DFT results

r²SCAN+rVV10 predicts that a hexagonal wurtzite Ga0.67Sc0.33N(0001) slab between the Ta-terminated (111) surfaces of two TaN electrodes shorted together (8 cation planes thick, ordered alloy with zigzag chains of the rarer cation, rock-salt TaN strained to fit the film, single domain, at the interface that the polarization points away from) (remark: not checked against measurements; the electrode is strained by up to 6.5%; an interface reacted) has a N_contacts/A for N(film)–Ta(electrode) of 31.7 per nm², a min. contact length (film N to electrode Ta) of 1.95 angstrom, an interatomic distance averaged over N(film)···Ta(electrode) contacts of 2.06 angstrom, a N_contacts/A for Ga(film)–Ta(electrode) of 21.1 per nm², a min. contact length (film Ga to electrode Ta) of 2.73 angstrom and an interatomic distance averaged over Ga(film)···Ta(electrode) contacts of 2.90 angstrom.
r²SCAN+rVV10 gives a wurtzite GaN(0001) capacitor with short-circuited Ta(110) electrodes (8 cation planes thick, bcc Ta strained to fit the film, single domain, at the interface that the polarization points away from) (remark: not checked against measurements; an interface reacted) a N_contacts/A for N(film)–Ta(electrode) of 43.4 per nm², a min. contact length (film N to electrode Ta) of 2.03 angstrom, an interatomic distance averaged over N(film)···Ta(electrode) contacts of 2.13 angstrom, a N_contacts/A for Ga(film)–Ta(electrode) of 34.2 per nm², a min. contact length (film Ga to electrode Ta) of 2.63 angstrom and an interatomic distance averaged over Ga(film)···Ta(electrode) contacts of 2.94 angstrom.
r²SCAN+rVV10 predicts that a hexagonal wurtzite GaN(0001) slab between the Ta-terminated (111) surfaces of two TaN electrodes shorted together (8 cation planes thick, rock-salt TaN strained to fit the film, single domain, at the interface that the polarization points toward) (remark: not checked against measurements; an interface reacted; the film reconstructed here) has a N_contacts/A for N(film)–Ta(electrode) of 34.2 per nm², a min. contact length (film N to electrode Ta) of 2.13 angstrom and an interatomic distance averaged over N(film)···Ta(electrode) contacts of 2.13 angstrom.